First-principles data

When MoOBr₂I₂ (C2/m) (+1.5% biaxial strain in the (001) plane, other dimensions held) is calculated with r²SCAN+rVV10, the wavenumber of the lowest-lying optical phonon at the Brillouin zone centre (negative if imaginary) is -184.6 cm^-1.